| crystal | system | method | greatest force pulling the SiF2 back [eV/Å] | rise of the SiF2 at the greatest force [Å] | angle of its flight from the normal (as the SiF2 comes clear) [degrees] | kinetic energy of its lateral motion (as the SiF2 comes clear) [eV] | kinetic energy of its rotation and vibration (as the SiF2 comes clear) [eV] | kinetic energy of the slab (as the SiF2 comes clear) [eV] |
|---|---|---|---|---|---|---|---|---|
| Si(100)-(2×1), with one H on each dimer atom, then modified (added HF: 1.7 per nm²) | recoil ejection of SiF2 from the surface, kick along the outward normal to the group SiF2 as a whole, which has 2 Si-Si bonds to the surface and whose Si lies 1.38 Å below the highest atom, 1.18 nm² cell at 0 K, one trajectory after a recoil of 5.86 eV | r2SCAN molecular dynamics | 3.46 | 1.10 | 8 | 0.00 | 0.09 | 0.94 |